Simulation summary

Formula & Space group & Method & Remark & Result \\
\hline
rhombohedral CrBO$_{3}$ & R$\bar{3}$c & r²SCAN+U & - & transport spin polarization for the optimal current direction 0.0 %; largest altermagnetic band splitting 0.00 eV; average altermagnetic spin splitting 0.000 eV; altermagnetic (AM) stabilisation energy ΔE = min(E$_{non}$-AM) − min(E$_{AM}$) -2.9 meV per magnetic atom \\
tetragonal Lu$_{2}$NiBC$_{2}$ & P4/nmm & r²SCAN & - & formation enthalpy -0.51 eV per atom \\
ReTcCl8 & Pc & r²SCAN+rVV10 & - & formation enthalpy -0.94 eV per atom \\
TlCoIO6 & P312 & r²SCAN+U & the magnetic order is undecided & maximum local moment m$_{max}$ 2.60 Bohr magnetons; volume magnetization μ$_{0M}$ 0.00 T; abs(P(E$_{F}$)) 0.0 %; energy by which FM order is favored over the best competing order -2 meV per magnetic atom \\
orthorhombic LiBi$_{3}$O$_{4}$Cl$_{2}$ & Amm2 & r²SCANh & - & total magnetic moment per atom 0.00 μB/atom \\
tetragonal VSi$_{2}$O$_{6}$ & P4$_{2}$/mnm & PBE & - & shear modulus G 171 GPa; Young's modulus 420 GPa \\
TcSI & I-4m2 & r²SCAN+rVV10 & - & formation enthalpy -0.39 eV per atom \\
trigonal Li$_{3}$Cr$_{3}$V$_{2}$S$_{8}$ & P$\bar{3}$m1 & r²SCAN+rVV10 & - & ρ 3.62 g/cc; energy relative to competing phases 15 meV atom⁻¹; cohesive energy E$_{c}$ 4.46 eV per atom \\
tetragonal Bi$_{2}$O$_{2}$Te & I4/mmm & r²SCAN+D4 & - & ρ 9.54 g/cc; energy relative to competing phases -20 meV atom⁻¹ \\
monoclinic HgSb$_{2}$Se$_{4}$ & C2/m & r²SCAN+rVV10 & - & K$_{0}$ 28 GPa \\
cubic NaAgTe & F$\bar{4}$3m & HSE06 & - & theoretical E$_{g}$ 1.44 eV \\
tetragonal NaAlTe$_{2}$ & I4/mcm & G0W0@r²SCAN, before the exciton & - & theoretical G₀W₀ quasiparticle gap (excitonic effects neglected) 2.64 eV \\
hexagonal RbCuSe & P6$_{3}$/mmc & optB86b-vdW & - & formation enthalpy -0.69 eV per atom \\
Hg2HfF6 & C2/c & r²SCAN+rVV10 & - & formation enthalpy -2.87 eV per atom \\
rhombohedral KFeAsO$_{4}$ & R$\bar{3}$ & r²SCAN+U & - & theoretical E$_{g}$ 2.16 eV \\
tetragonal NaVN$_{2}$ & P4/nmm & derived from VASP (r²SCAN) and from the RPA on formation and cohesion (on r²SCAN's orbitals) & - & random-phase approximation energy of formation relative to the DFT value 0.21 eV per atom \\